First-principles data

amorphous HfO2 between Ti3AlC(001) electrodes, O atom (bonded to 4 Hf at 2.03 to 2.46 Å; 3.2 Å from the defect's centre; 4.5 Å into the amorphous HfO2 from the electrode's outer plane) at Cl on O's site (1.9 Å into the amorphous HfO2 from the electrode's outer plane) in a stack by DFT (r2SCAN) (remark: one small model of the interface; the stack's own moments are left out) => q$_{Bader}$(O) in the ground state -1.34 e, number of electrons gained by the core-ionized atom in bands within ~1 eV of E$_{F}$ 0.00
non-crystalline HfO$_{2}$ carrying 6.7 fluorine atoms per nm² of surface, surface O atom (bonded to 2 Hf, and to O of the adsorbate; 2.3 Å below the adsorbate-free surface's top heavy atom) beside adsorbed atomic O, areal coverage of 0.84 per square nanometer by r2SCAN on r2SCAN+rVV10 geometries (remark: one small patch, and a learned potential made the glass; the surface is metastable, as it has a lower form; a bond of the surface opens) => ground-state q$_{Bader}$(O) -0.66 e
hafnium zirconate [#7], strontium-gallium pair (Sr$_\text{Hf}$–Ga$_\text{Hf}$), defect with net charge -3 in the polar orthorhombic polymorph, (001) planes occupied alternately by hafnium and zirconium by DFT (r2SCAN) => O Bader charge averaged over 2 atoms located 4.1 Å from the center of the defect -1.35 e, Bader charge on a single Zr atom at 4.8 Å from the defect centre 2.66 e
c-diindium trioxide, zinc-tin pair (Zn$_\text{In}$–Sn$_\text{In}$), charge state 0, In site with 6 O neighbours at 2.13–2.23 Å and In site with 6 O neighbours at 2.18 Å by DFT (r2SCAN) => O Bader charge averaged over 2 atoms located 1.4 Å from the center of the defect -1.29 e, Bader charge on a single O atom at 2.6 Å from the defect centre -1.30 e, Bader charge on a single O atom at 2.7 Å from the defect centre -1.28 e, O Bader charge averaged over 2 atoms located 2.8 Å from the center of the defect -1.29 e, In Bader charge averaged over 2 atoms located 2.9 Å from the center of the defect 1.93 e, Bader charge on a single O atom at 3.1 Å from the defect centre -1.28 e
hydroxylated rutile SnO$_{2}$(110) with 4.7 terminal and 4.7 bridging OH per nm², O atom (in C2H3O2; bonded to C, and to Sn of the surface) of the adsorbed product of the step OH* + AcOH → OAc* + H2O, areal coverage of 0.78 per square nanometer by r2SCAN on r2SCAN+rVV10 geometries (remark: the product may have lower forms) => ground-state q$_{Bader}$(O) -1.27 e, q$_{Bader}$(O) with the core hole (hole charge included) -0.74 e, adsorbate's uptake of Bader electrons in response to core ionisation (overstates the charge transfer) 0.22
clean α-Al$_{2}$O$_{3}$(0001) slab, O atom (bonded to C, and to Al of the surface) of intact adsorbed COS, areal coverage of 0.73 per square nanometer by r2SCAN on r2SCAN+rVV10 geometries => ground-state q$_{Bader}$(O) -1.28 e, q$_{Bader}$(O) with the core hole (hole charge included) -0.75 e, adsorbate's uptake of Bader electrons in response to core ionisation (overstates the charge transfer) 0.27
baddeleyite (zirconium(IV) oxide), calcium-aluminum pair (Ca$_\text{Zr}$–Al$_\text{Zr}$), charge state -3 by DFT (r2SCAN) => Bader charge on a single O atom at 3.9 Å from the defect centre -1.41 e, Bader charge on a single O atom at 4.0 Å from the defect centre -1.35 e, Bader charge on a single O atom at 4.3 Å from the defect centre -1.36 e
hydroxylated hexagonal La2O3(0001), with 10.0 OH per nm², surface O atom (bonded to 3 La, and to Al of the adsorbate; 0.3 Å below the adsorbate-free surface's top heavy atom; one of 2 alike) beside the adsorbed product of the step O-H* + O-AlEt2* → (O)2AlEt* + C2H6 (earlier: AlEt3 monomer binds at O-H and loses Et as C2H6), coverage 0.83 per nm² by r2SCAN on r2SCAN+rVV10 geometries (remark: one of several forms of this termination; the surface is metastable, as it has a lower form; the product may have lower forms) => ground-state q$_{Bader}$(O) -1.52 e, peak-to-peak variation of the initial-state oxygen 1s shift among like atoms 0.11 eV
hafnon (hafnium(IV) silicate), hydrogen-vacancy pair (H$_\text{i}$–Va$_\text{Hf}$), charge state -1 by DFT (r2SCAN) => Bader charge on a single O atom at 1.5 Å from the defect centre -1.49 e, Bader charge on a single O atom at 2.1 Å from the defect centre -1.47 e, Bader charge on a single O atom at 2.2 Å from the defect centre -1.47 e, net Bader charge of one oxygen atom located 2.4 Å from the center of the defect, for the lower-valued of 2 kinds of site there -1.45 e, Bader charge of one O atom 2.4 Å from the defect center (higher value of the 2 types at that distance) -0.79 e, Bader charge on a single O atom at 2.5 Å from the defect centre -1.46 e
alpha-quartz GeO2 [P3121], Al on Ge's site next to interstitial H, charge 0 by DFT (r2SCAN) => Bader charge on a single O atom at 0.9 Å from the defect centre -1.38 e, Bader charge on a single O atom at 1.9 Å from the defect centre -1.41 e, Bader charge on a single O atom at 2.4 Å from the defect centre -1.42 e, Bader charge on a single O atom at 2.6 Å from the defect centre -1.41 e, Bader charge on a single Ge atom at 2.6 Å from the defect centre 2.51 e, Bader charge on a single O atom at 3.0 Å from the defect centre -1.27 e
Ru(0001), with a quarter layer of O in hcp hollows (2×2), surface O atom (bonded to 3 Ru, and to Hf of the adsorbate; 0.3 Å above the adsorbate-free surface's top heavy atom) beside reacted Hf(MeCp)2Me(OMe) (split into C13H17HfO (on O) and CH3 (on Ru)), coverage 0.57 per nm² by r2SCAN on r2SCAN+rVV10 geometries (remark: other products may be lower) => ground-state q$_{Bader}$(O) -1.10 e, q$_{Bader}$(O) with the core hole (hole charge included) -0.76 e
rhombohedral LaAlO3 [R-3c], Si on Al's site next to interstitial H, charge 0 by DFT (r2SCAN) => Bader charge on a single O atom at 2.9 Å from the defect centre -1.55 e, O Bader charge averaged over 2 atoms located 3.1 Å from the center of the defect -1.56 e, Bader charge on a single O atom at 3.2 Å from the defect centre -1.55 e, Bader charge on a single La atom at 3.3 Å from the defect centre 2.14 e, Bader charge on a single O atom at 3.3 Å from the defect centre -1.56 e, Bader charge on a single O atom at 3.4 Å from the defect centre -1.50 e
clean W(110) surface, O atom (bonded to C, and to 2 W of the surface) of intact adsorbed butanal, areal coverage of 0.88 per square nanometer by r2SCAN on r2SCAN+rVV10 geometries => ground-state q$_{Bader}$(O) -1.13 e, q$_{Bader}$(O) with the core hole (hole charge included) -0.74 e, adsorbate's uptake of Bader electrons in response to core ionisation (overstates the charge transfer) 0.63
cubic Y2O3 [Ia-3], Ca on Y's site next to Ge on Y's site, charge 0, on the Y site with 6 O at 2.25 to 2.33 Å, atom: O with 1 Ge at 1.80 Å, 2 Y at 2.48 Å and 1 Ca at 2.62 Å, 1.8 Å from the defect by DFT (r2SCAN) => O Bader charge q (ground state) -1.38 e, O Bader charge variation ΔQ with respect to the perfect lattice 0.09 e